{"formula": "stibnite Sb2S3", "sg": "Pnma", "case": "Ge substituting for Sb (3-fold site), 1 in 16", "xc": "BEEF-vdW", "remark": "doubtful: it includes the strain energy of another functional's geometry", "ΔE_sub [eV]": 0.75}
{"formula": "chalcopyrite silver aluminum sulfide", "case": "point defect Hg_Al, 1 of 8 replaced", "xc": "r2SCAN", "unit-cell edge length a [Å]": 5.717, "unit cell dimension c [Å]": 10.56, "average distance from the impurity site to the 4 nearest atoms [Å]": 2.528, "volumetric strain based on volume per atom [%]": 1.945}
{"formula": "ZrMnZnCu₃", "sg": "R3m, rhombohedral", "xc": "r2SCAN", "electronic DOS in a window of about ±0.4 eV centered on the Fermi energy [states/eV per atom]": 0.507, "spin polarisation in the vicinity of the Fermi level [%]": -51.47, "maximum site-projected spin moment [Bohr magnetons]": 4.153, "orbital magnetic moment of the most magnetic element [Bohr magnetons]": 0.009, "ΔH_mix relative to ZrMnZn₄ (F4̄3m) and ZrMnCu₄ (F4̄3m) [meV per atom]": -37.75}
{"formula": "V6RhCu", "sg": "Pm-3", "case": "neutral V-on-Cu antisite, 32-atom cell, from the pure elements", "xc": "PET-OMat-S (machine-learned potential)", "E_f [eV]": -0.67}
{"formula": "ScInGa2Al3N7", "sg": "Cm", "xc": "MACE-MPA-0 (machine-learned potential)", "ΔEf [eV per atom]": -0.96}
{"formula": "Hf₂ZrTiN₂", "sg": "Amm2, orthorhombic", "xc": "r2SCAN+SOC", "calculated VBM–CBM gap [eV]": 0.00}
{"formula": "Ba₃Ti₂MoO₉", "sg": "P3̄m1, trigonal", "case": "point defect Vac_O× (next to 2 Ti), 30-atom simulation cell, with respect to the elemental phases", "xc": "r2SCAN", "E_f [eV]": 5.95}
{"formula": "EuCuSb", "sg": "P6₃/mmc, hexagonal", "case": "point defect Ge_Sb, 1 of 8 replaced", "xc": "PBEsol", "remark": "doubtful", "electronic DOS in a window of about ±0.4 eV centered on the Fermi energy [states/eV per atom]": 2.564}
{"formula": "LaYCu₄Si₄", "sg": "Cmmm, orthorhombic", "xc": "r2SCAN", "ΔEf [eV per atom]": -0.62}
{"formula": "Mo₃Al₈", "sg": "C2/m, monoclinic", "xc": "r2SCAN+SOC", "V/N [Å³ per atom]": 14.9}
{"formula": "HfNiSi3", "sg": "Cmmm", "case": "(100) surface, 7.7 Å film", "xc": "HISS", "calculated VBM–CBM gap [eV]": 0.00}
{"formula": "Fe₇Co₅Ni₂", "sg": "P4/mmm, tetragonal", "xc": "PBEsol", "incompressibility [GPa]": 214}
{"formula": "Mg₃V₂O₈ (magnesium orthovanadate)", "sg": "Cmce, orthorhombic", "case": "point defect Na_V, 1 of 4 replaced", "xc": "PBEsol+U+SOC", "net spin magnetic moment per cell [Bohr magnetons]": 4, "maximum site-projected spin moment [Bohr magnetons]": 0.811, "magnitude of the largest atomic orbital magnetic moment [Bohr magnetons]": 0.011}
{"formula": "Heusler MgNi₂Sb", "case": "point defect Mn_Ni, 1 of 16 replaced", "xc": "PBEsol", "electronic DOS in a window of about ±0.4 eV centered on the Fermi energy [states/eV per atom]": 0.471, "spin polarisation in the vicinity of the Fermi level [%]": 0.13, "net spin magnetic moment per cell [Bohr magnetons]": 2.672, "maximum site-projected spin moment [Bohr magnetons]": 2.787}
{"formula": "CoCNO₂H₅Cl₂", "sg": "C2/c, monoclinic", "case": "point defect Vac_N×, 48-atom supercell", "xc": "r2SCANh", "remark": "doubtful", "calculated largest energy gap near the Fermi level [eV]": 1.128}
{"formula": "La2RuRh3Si2P2", "sg": "C2", "xc": "SOGGA", "V/N [Å³ per atom]": 16.4}